DFT-r2SCAN predicts that Bi2Si3O9 in P63/m, no. 176 (-0.75% biaxial strain in the (10-10) plane) has a lattice parameter c of 9.445 Å, a volumetric mass density of 5.640 g/cm3, a mean NN distance of 1.693 Å, a minimum distance from Bi to its nearest neighbors of 2.152 Å, a d_max from Bi to its first coordination shell of 2.160 Å and an out-of-plane strain normal to (10-10) of 0.331 %.

DFT-PBEsol gives ordered Ba0.5Ca0.5Cu4P2 in C2/m, no. 12 a formation energy per atom of -0.4 eV/atom.